Computed values

In experiments on unstrained MgTe (zincblende, F-43m), the band gap is 3.4 eV (direct, low temperature). MgTe (space group R-3m) (-3% uniaxial strain along [11-20], other dimensions held) was studied in LDA, where its calculated lowest direct bandgap equals 2.016 eV. Within r2SCAN, ordered MgSe0.2Te0.8 (space group I-4m2, tetragonal) is found to have a lowest ω_opt(Γ) (< 0 if imaginary) of 41.55 cm^-1, a direction-averaged optical dielectric constant of 4.858, a static refractive index n(0) averaged over directions of 2.204 and a birefringence Δn (n_e − n_o) of 0.004.